DFT results

At the r2SCAN+rVV10 level, a gain peak (mostly the bend of CH bonded to two C and Hf; the higher in wavenumber of 2 such) in the infrared difference spectrum (after less before, reacting groups only, field normal to the surface, 20 cm-1 line width) of the step Si-H* + HfCp(NMe2)3 → Si-Hf(C5H5)(NMe2)2* + HNMe2 on Si(100)-(2×1)-H phase with all dimers doubly occupied as H–Si–Si–H (lateral cell size 1.2 nm²) (remark: the product may have lower forms) shows a harmonic vibrational frequency of 1463 cm⁻¹.
According to r2SCAN+rVV10, the band of the antisymmetric C-H stretch of CH3 bonded to N (the higher in wavenumber of 2 such; 4 modes per cell) at the reacting site after the step O-H* + SiMe2(NMe2)2 → O-SiMe(NMe2)2* + CH4 on a-SiO2 surface at a coverage of 4.1 OH/nm² (lateral cell size 1.5 nm²) (remark: such values missed their lab check in r2SCAN+rVV10; one small patch, and a learned potential made the glass; the product may have lower forms) has an ω_harm (intensity-weighted mean) of 3110 cm⁻¹, a band position with Morse anharmonic correction of 2979 cm⁻¹ and a harmonic band position after H → D exchange of 2303 cm⁻¹.